Calculated properties

non-crystalline In–Ga–Zn oxide with [In]:[Ga]:[Zn] = 3:1:1, O atom (bonded to 3 In and 1 Zn; 3.81 Å from the defect) at interstitial H (charge -1; as a hydroxyl; nearest metals Zn at 2.3 Å, In at 2.5 Å, Zn at 2.5 Å, In at 2.7 Å and In at 3.0 Å) by r2SCAN (remark: not checked against measurements; a learned potential made the glass; metals trap two of the electrons, and in HSE06 such forms are almost never as stable as charge +1; without the cell's charged background, about 0.2 eV higher per unit of positive charge; with the core hole its sign may differ) → initial-state oxygen 1s core-electron binding energy minus its mean value in the film without defects 0.17 eV, initial-state contribution to the O 1s binding energy shift, referenced to the same atom with no defect present -0.20 eV
GeSe (amorphous), reaction Ge-Se + HCl → Ge-Cl + H-Se of one molecule with one Ge-Se bond, at one 2.43 Å bond picked as typical, with the attacked Ge bonded to 2 Se and 1 Ge, and the leaving Se to 2 Ge at an angle of 104° to the bond by transition-state theory on r2SCAN+rVV10 (remark: not checked against measurements; a learned potential made the glass; the attacked bond doesn't fully break; no tunnelling or back reaction) → pre-exponential factor including the ZPE term at 900 °C (log10 of the value in s⁻¹) 13.2
splitting of surface-bound HI into hydrogen and iodine adatoms on the (0001) face of ruthenium already carrying 9.8 CO per square nanometer, 1.02 nm² cell by optB88-vdW//rev-vdW-DF2 (remark: the same calculation in rev-vdW-DF2 missed its lab check on clean surfaces' barriers; the clean surface's value is doubtful; the saddle is mainly another motion than the bond's breaking) → transition-state energy relative to that on the clean surface, both referenced to the gas phase 0.24 eV
free-standing ZrO2 slab (parent phase: monoclinic P21/c, orientation: (001), cation layers: 6), 2×1 cell, bare, doped with 2 N for O and 1 O vacancy per 54 Å² cell, dopants in the outermost cation layer by r2SCAN+rVV10 (remark: not checked against measurements) → average change in bond vectors upon doping, cation layer 1 counted from the surface near the dopants 0.58 Å, average change in bond vectors upon doping, cation layer 2 counted from the surface near the dopants 0.31 Å, average change in bond vectors upon doping, cation layer 3 counted from the surface near the dopants 0.14 Å, average change in bond vectors upon doping, cation layer 4 counted from the surface near the dopants 0.07 Å, average change in bond vectors upon doping, cation layer 5 counted from the surface near the dopants 0.04 Å, average change in bond vectors upon doping, cation layer 6 counted from the surface near the dopants 0.04 Å
non-crystalline In–Ga–Zn oxide with [In]:[Ga]:[Zn] = 10:1:1, In atom (bonded to 5 O; 3.46 Å from the defect) at an O vacancy (charge +2; the missing O was bonded to 3 In and 1 Ga; nearest metals Ga at 2.0 Å, In at 2.3 Å, In at 2.4 Å, In at 2.9 Å and In at 3.5 Å) by LAK on r2SCAN geometries (remark: such values missed their lab check, which had only other elements; a learned potential made the glass; includes a lasting rearrangement of the glass) → ¹¹⁵In quadrupolar coupling constant C_Q -207 MHz
Si-for-Hf substitution at the (010)-plane 180° ferroelectric domain wall in o-phase (Pca2_1) Hf0.5Zr0.5O2, with the tetragonal pattern kept and the polar layers in register, cations ordered in planes that alternate along c, at -1% biaxial strain across the polar axis, charge 0, defect at (0, 0, 0) of the non-polar parent's cell, one defect per 53 Å² of wall, wall moving with oxygen staying in its cation tetrahedron by LDA on r2SCAN+rVV10 geometries (remark: not checked against measurements; may be far too low, as this method favours a form midway through the step) → clean-wall barrier for an equal wall area 0.025 eV
restructured low-cristobalite SiO2(101) carrying NH2, after exchanging 3.7 NH2 nm⁻² for F, 1.63 nm² cell by r2SCAN+rVV10 (remark: the surface is metastable, as it has a lower form) → mean net atomic charge (Bader) of added F with 1 Si neighbours -0.86 e, average F–Si bond length of added F bonded to 1 Si 1.574 Å
free-standing (210) slab of antipolar orthorhombic (Pbca) HfO2 with 8 cation layers, indexed on a 10.0 × 5.2 × 5.0 Å cell, with 6 H2O taken up on each face per 73 Å² cell by PBEsol on r2SCAN+rVV10 geometries (remark: not checked against measurements) → relative energy ΔE taking the bulk m-phase (P21/c) and isolated H2O at 0 K as zero -72.4 meV per cation, bulk energy of the parent phase with respect to monoclinic P21/c bulk 42.3 meV per cation
non-crystalline In–Ga–Zn oxide with [In]:[Ga]:[Zn] = 5:1:3, In atom (bonded to 6 O at 2.10 to 2.33 Å), defect-free, quenched sample 6 by r2SCAN with semicore states (remark: such values missed their lab check, which had only other elements; a learned potential made the glass) → ¹¹⁵In quadrupolar coupling constant C_Q 189 MHz
amorphous In-Ga-Zn oxide (In:Ga:Zn = 1:3:2), O atom (bonded to 2 In, 1 Ga and 1 Zn; to 2 In and 1 Ga without the defect; 3.07 Å from the defect) at an O vacancy (charge 0; the missing O was bonded to 1 In, 1 Ga and 2 Zn; nearest metals In at 1.5 Å, Zn at 1.8 Å, Ga at 2.0 Å, Zn at 2.5 Å and Ga at 3.6 Å) by LAK on r2SCAN geometries (remark: such values missed their lab check; a learned potential made the glass) → nuclear quadrupole coupling constant C_Q of ¹⁷O 2.33 MHz
substitutional C on the N site near the interface of Al2O3 on GaN(0001), 4.1 Å into the GaN from interface 1, the Ga face, (0001), of GaN against Al2O3 by TASK (remark: one site in one model; shallow levels aren't counted) → q(EF = E_VBM), GaN 0.00 e, charge state with the lowest formation energy for EF at the CBM of GaN -1 e
B3-type AlN with cation-site occupancies of 4.17% In and 4.17% Lu, stress-free, one quasi-random Al44In2Lu2N48 cell by HSE06 on r2SCAN+rVV10 geometries (remark: not checked against measurements) → total energy difference with respect to the wurtzite phase 54.8 meV per formula unit
tantalum nitride (Ta4N5) [I4/m, no. 87], V_Ta–H complex, H next to 1 N by r2SCAN → d_min(H-N) 1.04 Å, offset of the hydrogen atom from the closest occupied nitrogen site (perfect-crystal position) 1.01 Å, off-centre distance of H from the nearest Ta vacancy site 1.5 Å
adsorbed Sn monomer at a type-B step (triangular microfacet) on Ti(0001) by transition-state theory on r2SCAN+rVV10 with PBEsol's prefactor (remark: this method missed its lab check on barriers; the adatom is metastable, as it's lower once it enters or rearranges the surface) → jump rate per path parallel to the step at its foot, 25 °C 1.4e+09 s⁻¹, jump rate per path parallel to the step at its foot, 100 °C 5.9e+09 s⁻¹, jump rate per path parallel to the step at its foot, 250 °C 3.1e+10 s⁻¹, jump rate per path parallel to the step at its foot, 400 °C 7.6e+10 s⁻¹
4-atom Mn cluster on a free-standing MoS2 monolayer with 1/16 of the top-layer S atoms removed, lowest form found, unreacted with the surface by r2SCAN+rVV10 (remark: this method missed its lab check; each separated part has a vacancy of its own; its magnetic state differs between methods; the flat form isn't level) → binding energy per atom relative to isolated adatoms (positive = bound) -1.09 eV, fragmentation energy into adsorbed clusters of 2 and 2 atoms -1.01 eV
bare, unpassivated (001) surface of the C54 polymorph of TiSi2, Cl atom (in Cl3Mo; bonded to Mo, and to Ti of the surface; one of 2 alike) of reacted MoCl5 (split into Cl3Mo (on Si and Ti) and 2 × Cl (on Ti)), coverage 0.64 per nm² by RPBE ΔSCF on r2SCAN+rVV10 geometries (remark: its lab check passed, but had no case like this; the thin slab distorts; the surface is metastable, as it has a lower form; may be in another magnetic state; other products may be lower) → Cl 2p3/2 core-level binding energy relative to EF (calibrated against one experimental peak) 198.73 eV
Bi on Ta's site in amorphous TaB2, mean over sites by RPBE on r2SCAN geometries (remark: not checked against measurements; a learned potential made the glass; only 1 site gave a value; sites were chosen for an easy hop of the host's atom) → vacancy-assisted diffusion activation energy measured from the Ta self-diffusion value (difference of migration barriers, less the binding to the vacancy) -1.12 eV
Mo3Si [Pm-3n], Al migration by the vacancy mechanism, on Mo's site, paired with a vacancy of Mo by r2SCAN (remark: not checked against measurements; an upper bound; activation energies built on it missed their lab check) → migration energy for three-dimensional diffusion 2.46 eV, energy of the highest solute–vacancy exchange transition state above the lowest-energy solute–vacancy pair 1.51 eV
restructured amorphous Si3N4 with fluorine and NH, one impact of a neutral 15 eV Ar atom, incident along the normal, aimed at a point 0.1 Å from the middle of the widest gap between the top atoms, on a line that passes 0.24 Å from H 1.7 Å below the top and 0.37 Å from N 2.5 Å below the top, slab at 0 K, at the moment of the greatest force on the projectile by r2SCAN+rVV10 on r2SCAN geometries (remark: not checked against measurements; one trajectory, not a mean; a learned potential made the glass) → PE vs. resting slab + distant projectile 5.13 eV
P vacancy near the pseudomorphic In0.5Ga0.5As/InP(001) interface, 5.2 Å into the InP from interface 1, at a site bonded to 4 In by r2SCAN (remark: one site in one model; the same calculation in HSE06 missed its lab check) → effective correlation energy U_eff at charge state +2 -0.35 eV, effective correlation energy U_eff at charge state +1 1.07 eV, effective correlation energy U_eff at charge state 0 -0.15 eV, effective correlation energy U_eff at charge state -1 0.81 eV
amorphous In-Ga-Zn oxide (In:Ga:Zn = 4:1:1), In atom (bonded to 5 O; to 6 O without the defect; 2.52 Å from the defect) at an O vacancy (charge +2; the missing O was bonded to 2 In and 1 Ga; nearest metals In at 2.5 Å, Ga at 2.6 Å, In at 2.6 Å, In at 3.2 Å and In at 3.5 Å) by LAK on r2SCAN geometries (remark: such values missed their lab check, which had only other elements; a learned potential made the glass) → ¹¹⁵In quadrupolar coupling constant C_Q 326 MHz
sinoite (disilicon dinitride oxide), B atom occupying a Si lattice site adjacent to a F atom occupying an O lattice site, charge -1, spin 1/2, about C1 symmetry, nucleus: Si with 1 O at 1.63 Å and 3 N at 1.69 to 1.75 Å, 3.26 Å from the atom with the most spin by HSE06 (remark: this charge is never the stable one) → atomic spin population (Voronoi partitioning) 0.023 electrons, s-orbital spin population in the atom's PAW sphere 0.006 electrons, net p-electron spin within the atom's projector augmented-wave sphere 0.009 electrons, atomic d spin population ρd (PAW sphere) 0.004 electrons
gas-phase dissociative electron attachment e⁻ + Co(MeCp)H → CoH⁻ + MeCp by CCSD(T)//ωB97X-D3(BJ) (remark: not checked against measurements; a ground state's spin is unsure) → 0 K thermochemical limit for the reaction 2.98 eV
non-crystalline In-Zn oxide of metal composition In:Zn = 1:2, O atom (neighbours Zn at 1.97 Å (which has 5 O), Zn at 2.03 Å (4 O), Zn at 2.04 Å (4 O), Zn at 2.06 Å (4 O), Zn at 2.50 Å (5 O); 2.85 Å from the defect) at an O vacancy holding one H (charge -1; as H on metal; the missing O was bonded to 4 Zn; nearest metals Zn at 1.7 Å, Zn at 1.8 Å, Zn at 2.3 Å, Zn at 3.2 Å and Zn at 3.4 Å) by r2SCAN (remark: not checked against measurements; a learned potential made the glass; it may ionize in a larger cell; metals trap two of the electrons, and in HSE06 such forms are almost never as stable as charge +1; includes a lasting rearrangement of the glass; without the cell's charged background, about 0.2 eV higher per unit of positive charge; with the core hole its sign may differ) → initial-state oxygen 1s core-electron binding energy minus its mean value in the film without defects 0.23 eV, initial-state contribution to the O 1s binding energy shift, referenced to the same atom with no defect present 0.30 eV
gas-phase decomposition of the V(NCO)4⁻ anion to NCO⁻ and neutral V(NCO)3 by ωB97M-V//ωB97X-D3(BJ) (remark: not checked against measurements; far from the other functionals; a structure keeps a stray imaginary mode) → ΔE_diss(0 K) 3.95 eV
cubic scandium sesquioxide, interstitial Pt atom, in the lowest form on its migration path by HSE06 (remark: a rival form or path lies close; not checked against measurements) → lowest of the three principal elastic dipole components, charge +2, Fermi level pinned to the VBM (positive = lattice dilation) 6.7 eV, intermediate principal value of the elastic dipole tensor (positive = expansive) for charge state +2, Fermi level at the VBM 12.5 eV, most positive principal value of the elastic dipole tensor for charge state +2, Fermi level pinned at the VBM (positive for an expansive defect) 30.4 eV
slab of Ge(100)-(2×1) with one OH and one H bonded to every dimer, OH lining one side of the row and H the other, etch step (*Ge)2(*GeH)Ge(OH) + HF(g) + HF(g) → (*Ge)(*GeH)GeF(OH) + *GeH + HF(g) (HF breaking the Ge-Ge back bond, with a second HF as the proton's relay), at the Ge that starts bonded to O at 1.80, Ge at 2.44, Ge at 2.45 and Ge at 2.52 Å, whose 2.44 Å bond breaks, 1.28 nm² cell by transition-state theory on rev-vdW-DF2//r2SCAN+rVV10 (remark: r2SCAN+rVV10 missed its lab check on barriers; the relay never takes the proton) → log10(k/s⁻¹) for barrier crossing from the adsorbed state at 25 °C -15.5, log10(k/s⁻¹) for barrier crossing from the adsorbed state at 250 °C -2.9, log10(k/s⁻¹) for barrier crossing from the adsorbed state at 600 °C 3.9
low-density non-crystalline InGaZnO4 (mass density 4.75 g/cm³), O atom (neighbours Ga at 1.84 Å (which has 4 O), Ga at 1.96 Å (4 O), In at 2.08 Å (4 O)), defect-free, quenched sample 6, 1 eV broadening, energy scale calibrated to ZnO's measured peak by r2SCAN with half a core hole (remark: such values missed their lab check; a learned potential made the glass) → onset energy of the oxygen K-edge NEXAFS spectrum at the 0.25 Mb level 532.17 eV, absorption-weighted mean photon energy ⟨E⟩ at the O K edge from 528 to 548 eV 538.91 eV, E_peak (O K-edge XAS, peak 1 of 4) 534.0 eV, energy of the 2nd of 4 peaks in the O K-edge XANES 535.9 eV, hν at O K-edge XAS peak 3 of 4 537.5 eV, photon energy of the 4th of 4 absorption maxima at the oxygen K edge 546.9 eV
MoO2(ads) → MoO(ads) + O(ads) on Mo(110) at a C precoverage of 7.1 nm⁻², 1.12 nm² cell by rev-vdW-DF2 (remark: this method missed its lab check on clean surfaces' barriers; the layer has a lower arrangement that the search missed; the surface itself rearranges; the search may have missed a lower arrangement of the layer; may include a further rebuilding of the surface; the clean surface's value is doubtful) → transition-state energy relative to that on the clean surface, both referenced to the gas phase -0.03 eV
elemental silicon, Pt at a substitutional site adjacent to an interstitial Na atom, charge 0, spin 1/2, about C1 symmetry, nucleus: Si with 4 Si at 2.33 to 2.36 Å, 3.96 Å from the atom with the most spin by HSE06 (remark: the ground state is unsure; the isotropic part lacks core polarization) → smallest-magnitude principal value of the ²⁹Si hyperfine tensor -16.0 MHz, intermediate-magnitude principal value of the ²⁹Si hyperfine tensor -17.2 MHz, ²⁹Si principal hyperfine coupling constant of largest magnitude -27.8 MHz
a-SiOC (9 at.% C, H-free, Si42C10O64 supercell), reaction Si-C + HCl → Si-Cl + H-C of one molecule with one Si-C bond, at one 1.89 Å bond picked as typical, with the attacked Si bonded to 2 O and 2 C, and the leaving C to 4 Si at angles of 84°, 103° and 112° to the bond, with the molecule beside it, before it reacts by r2SCAN+rVV10 (remark: the glass is a bond-switching model) → atoms-in-molecules (AIM) charge on the Si undergoing attack 3.03 e, Bader effective charge of the departing C atom -2.69 e, net atomic charge of the molecule's Cl from Bader analysis -0.41 e, net atomic charge of the transferred H from Bader analysis 0.40 e
unsaturated bond on a Si atom bonded to three O atoms, close to the interface of SiO2 on Si0.5Ge0.5(001) strained to match Si, 3.6 Å into the amorphous SiO2 from interface 2, total charge 0, reaction: Si-F + H2O → Si-OH + HF by r2SCAN+rVV10 + transition-state theory with a kT/h prefactor (remark: one path at one site in one model; not checked against measurements) → log10 of the ZPE-corrected forward rate constant in s⁻¹ at 125 °C -1.1, log10 of the ZPE-corrected forward rate constant in s⁻¹ at 400 °C 4.9